First-principles data

Q: What does DD-RSH-CAM give for Mo on Y's site in YAl3N4 (space group Cm) (an ordered alloy)?
A: The shortest Mo–N separation, defect charge 0 is 1.95 Å, the distance of the Mo atom from the lattice site, charge 0 is 0.24 Å, the shortest Mo–N separation, defect charge -1 is 2.02 Å and the distance of the Mo atom from the lattice site, charge -1 is 0.26 Å.

Q: What does DD-RSH-CAM give for a molybdenum atom occupying an aluminum lattice site (Mo(Al)) in Al7BN8 (space group Cm) (ordered alloy, Wyckoff position 4b, coordinated by 4 N at an average distance of 1.90 Å)?
A: The shortest Mo–N separation, defect charge 0 is 1.99 Å, the distance of the Mo atom from the lattice site, charge 0 is 0.21 Å, the shortest Mo–N separation, defect charge -1 is 2.10 Å, the distance of the Mo atom from the lattice site, charge -1 is 0.30 Å, the shortest Mo–N separation, defect charge -2 is 2.10 Å and the distance of the Mo atom from the lattice site, charge -2 is 0.31 Å.

Task: estimate the HSE06 hybrid DFT result for Mo on Al's site in ScAl7N8 (space group Cm) (an ordered alloy, on the 2a site with 4 N neighbours at a mean 1.91 Å).
Answer: shortest Mo–N separation, defect charge 0 2.03 Å, distance of the Mo atom from the lattice site, charge 0 0.27 Å, shortest Mo–N separation, defect charge -1 2.13 Å, distance of the Mo atom from the lattice site, charge -1 0.21 Å, shortest Mo–N separation, defect charge -2 2.07 Å and distance of the Mo atom from the lattice site, charge -2 0.29 Å

Q: What does DD-RSH-CAM give for Mo on B's site in BN (space group F-43m)?
A: The shortest Mo–N separation, defect charge -1 is 1.88 Å and the distance of the Mo atom from the lattice site, charge -1 is 0.12 Å.

Q: What does r2SCAN meta-GGA give for a molybdenum atom occupying an aluminum lattice site (Mo(Al)) in Al7GaN8 (space group Cm) (ordered alloy, Wyckoff position 4b, coordinated by 4 N at an average distance of 1.89 Å)?
A: The shortest Mo–N separation, defect charge -2 is 2.14 Å and the distance of the Mo atom from the lattice site, charge -2 is 0.25 Å.